Calculations on Pt₅ScSi (space group P4/mmm, No. 123) with DFT-PBEsol yield an incompressibility of 229 GPa. With DFT-r2SCAN, we obtain for B₁₂BiHf₃Hg₃Sc₅ (space group P3m1, No. 156) a crystallographic density D_x of 8.77 g/cc, a signed distance to the hull of all other phases (positive above) of 99 meV atom⁻¹, a cohesive energy E_c of 5.65 eV atom⁻¹ and an electronic density of states at the Fermi level N(E_F) of 0.27 per eV per atom. Calculations on HfFe7Co16Sn7P (space group F-43m) with DFT-r2SCAN yield a maximum local moment m_max of 3.24 μB, a magnetization of 1.24 T, a modulus of the electron spin polarization P(E_F) of 100 % and an energy by which FM order is favored over the best competing order of 27 meV per magnetic atom. Calculations on Cd₄S₇Zn₄ (space group F-43m, No. 216) with DFT-r2SCAN yield a crystallographic density D_x of 4.81 g/cc, a signed distance to the hull of all other phases (positive above) of 60 meV atom⁻¹ and a cohesive energy E_c of 2.84 eV atom⁻¹. Calculations on a (100) slab of AgCu₄Tb (space group F-43m, No. 216) with DFT-r2SCAN yield a surface energy σ of 1.53 J/m². Calculations on STe₂Y₂ (space group R-3m, No. 166) with DFT-HSE06 yield a calculated band gap of 1.27 eV. Calculations on GdN₄NaSi₂ (space group Pca2₁, No. 29) with DFT-HSE06 yield a calculated lowest direct bandgap of 4.36 eV, a crystallographic density D_x of 5.14 g/cc and a signed distance to the hull of all other phases (positive above) of 42 meV atom⁻¹. Calculations on a (0001) slab of C₅Hg₆Zr₆ (space group P-3m1, No. 164) with DFT-r2SCAN yield an E_vac − E_F of 4.39 eV. Calculations on BeS (space group Cc) with DFT-r2SCAN yield a calculated band gap of 2.71 eV. Experimentally, BeS (F-43m) has a band gap of 5.5 eV. Calculations on wurtzite-derived GeMgN₂ with r2SCAN+rVV10 yield an incompressibility of 165 GPa. With r2SCAN+rVV10, we obtain for HgSe₄TeZn₄ (space group Imm2, No. 44) a volume of 24.6 Å³/atom. Calculations on HfSSe₃Ti (space group Pm, No. 6) with DFT-HSE06 yield a magnetic moment per atom of 0.00 Bohr magnetons per atom.